First-principles data

| Formula | Symmetry | System | Functional | Remark | Result | experiment |
|---|---|---|---|---|---|---|
| Nb4Li3 | P6/mmm | - | LDA | - | DOS near E$_F$ (about ±0.2 eV) 0.997 states/eV per atom | - |
| AgCuHgGeS4 | I-4 | - | PET-MAD-S 1.6 (machine-learned potential) | - | lowest zone-centre optic mode frequency (negative when imaginary) 33.14 cm⁻¹ | - |
| La$_6$As$_3$PSe$_2$ | #12 | - | MACE-MPA-0 (machine-learned potential) | - | formation energy from the elements -1.78 eV atom⁻¹ | - |
| Cs3FeO4 | I4/mmm | - | r2SCAN | - | formation energy from the elements -1.39 eV atom⁻¹ | - |
| 6H-silicon carbide | - | strained +1.8% in shear between [11-20] and [1-100] | r2SCAN | - | calculated direct band gap 3.499 eV | unstrained SiC (cubic, F-43m): smallest direct gap = 6.0 eV (300 K) |
| Tl3VF7 | Cm | - | r2SCAN | - | highest spin moment of any atom 0.970 μB | - |
| C$_6$FI$_2$N$_3$O$_6$ | #5 | - | r²SCAN+D3(BJ) | - | average volume per atom 16.2 Å^3/atom | - |
| strontium orthosilicate (Sr$_2$SiO$_4$) | #139 | - | LDA | without LO-TO splitting | highest optical phonon frequency at Γ 644 cm⁻¹ | - |